With PBEsol, we obtain for monoclinic gallium(III) oxide (-1.5% (010) biaxial strain) a ΔE vs. the undeformed cell of 5.220 meV per atom and a mean in-plane stress (negative in compression) of -5.342 GPa.
Calculations on cubic Pt3Al (-0.75% uniaxial deformation along [111]) with MACE-MPA-0 (machine-learned potential) yield a ΔE vs. the undeformed cell of 0.801 meV per atom and a uniaxial stress (+ tensile, − compressive) of -2.271 GPa.
With r2SCAN+rVV10, we obtain for magnesium silicide (Fm-3m) (-1.2% uniaxial deformation along [001]) a ΔE vs. the undeformed cell of 1.170 meV per atom and a uniaxial stress (+ tensile, − compressive) of -1.489 GPa.
Calculations on Al3BP3As (Pmm2) (+1.5% (001) biaxial strain) with r2SCAN yield a ΔE vs. the undeformed cell of 4.151 meV per atom and a mean in-plane stress (negative in compression) of 2.328 GPa.
With r2SCAN+D3(BJ)-ATM, we obtain for ZnN6 (P2_1/c) ((001) plane strained biaxially by +2%, remaining dimensions unchanged) a ΔE vs. the undeformed cell of 2.032 meV per atom and a mean in-plane stress (negative in compression) of 1.132 GPa.
With LDA, we obtain for MgTe (F-43m) (+2% uniaxial strain along [001], other dimensions held) a ΔE vs. the undeformed cell of 1.966 meV per atom and a uniaxial stress (+ tensile, − compressive) of 0.947 GPa.
With PET-OMat-S (machine-learned potential), we obtain for GeSi6C (R3m) (+2.4% uniaxial strain along [1-100], other dimensions held) a ΔE vs. the undeformed cell of 5.150 meV per atom and a uniaxial stress (+ tensile, − compressive) of 3.696 GPa.
With r2SCAN+D3(BJ), we obtain for indium tantalate (C2/m) (+1.5% uniaxial deformation along [010]) a ΔE vs. the undeformed cell of 2.302 meV per atom and a uniaxial stress (+ tensile, − compressive) of 3.464 GPa.
With PET-OMat-S (machine-learned potential), we obtain for LaCoP (I4_1md) (-1.6% (001) biaxial strain) a ΔE vs. the undeformed cell of 4.461 meV per atom and a mean in-plane stress (negative in compression) of -2.477 GPa.
With HSE06, we obtain for B2 iron monosilicide (+1% (110) biaxial strain) a ΔE vs. the undeformed cell of 2.840 meV per atom and a mean in-plane stress (negative in compression) of 4.480 GPa.
Calculations on LaAuSe2 (C2/m) ((001) plane strained biaxially by -3%, remaining dimensions unchanged) with SevenNet-0 (machine-learned potential) yield a ΔE vs. the undeformed cell of 14.51 meV per atom and a mean in-plane stress (negative in compression) of -2.656 GPa.
Calculations on CdSnSb2 (I-42d) ((100) plane strained biaxially by +2.4%, remaining dimensions unchanged) with r2SCAN+rVV10 yield a ΔE vs. the undeformed cell of 11.42 meV per atom and a mean in-plane stress (negative in compression) of 2.105 GPa.
With r2SCAN+D3(BJ), we obtain for Bi3SbS4Br4 (P1) (-1.2% (100) biaxial strain) a ΔE vs. the undeformed cell of 1.425 meV per atom and a mean in-plane stress (negative in compression) of -0.693 GPa.
With PBEsol, we obtain for ordered Hf0.5Zr0.5O2 (Cmmm) (+0.5% (100) biaxial strain) a ΔE vs. the undeformed cell of 0.985 meV per atom and a mean in-plane stress (negative in compression) of 2.755 GPa.
Calculations on zinc-blende ZnO (-2.4% uniaxial deformation along [110]) with r2SCAN yield a ΔE vs. the undeformed cell of 2.537 meV per atom and a uniaxial stress (+ tensile, − compressive) of -2.888 GPa.
Calculations on CdSiPBi (I2_12_12_1) (+2.4% uniaxial deformation along [010]) with r2SCAN+D4 yield a ΔE vs. the undeformed cell of 2.439 meV per atom and a uniaxial stress (+ tensile, − compressive) of 1.247 GPa.
With rev-vdW-DF2, we obtain for boron monoselenide (R-3m) (+1.6% (0001) biaxial strain) a ΔE vs. the undeformed cell of 6.633 meV per atom and a mean in-plane stress (negative in compression) of 4.011 GPa.
With r2SCAN, we obtain for brownmillerite barium indate (+2% (001) biaxial strain) a ΔE vs. the undeformed cell of 7.697 meV per atom and a mean in-plane stress (negative in compression) of 3.521 GPa.
With r2SCAN, we obtain for ordered ZnS0.5Se0.5 (P-4m2) ((001) plane strained biaxially by +2.4%, remaining dimensions unchanged) a ΔE vs. the undeformed cell of 11.30 meV per atom and a mean in-plane stress (negative in compression) of 3.393 GPa.
With SCAN, we obtain for Al3P2As (I-4m2) (+1% (001) biaxial strain) a ΔE vs. the undeformed cell of 1.691 meV per atom and a mean in-plane stress (negative in compression) of 1.300 GPa.
Calculations on zinc-blende beryllium oxide ((110) plane strained biaxially by +2%, remaining dimensions unchanged) with SevenNet-0 (machine-learned potential) yield a ΔE vs. the undeformed cell of 8.869 meV per atom and a mean in-plane stress (negative in compression) of 9.514 GPa.
With PET-MAD-S 1.6 (machine-learned potential), we obtain for chalcostibite CuSbS2 (Pnma) (-1% biaxial strain in the (001) plane) a ΔE vs. the undeformed cell of 1.246 meV per atom and a mean in-plane stress (negative in compression) of -0.963 GPa.
With PBEsol, we obtain for In3GaAsPSb2 (Cm) (-0.5% (001) biaxial strain) a ΔE vs. the undeformed cell of 0.402 meV per atom and a mean in-plane stress (negative in compression) of -0.446 GPa.
Calculations on CdAl4As4S (R3m) (-1% (10-10) biaxial strain) with SevenNet-l3i5 (machine-learned potential) yield a ΔE vs. the undeformed cell of 1.651 meV per atom and a mean in-plane stress (negative in compression) of -1.108 GPa.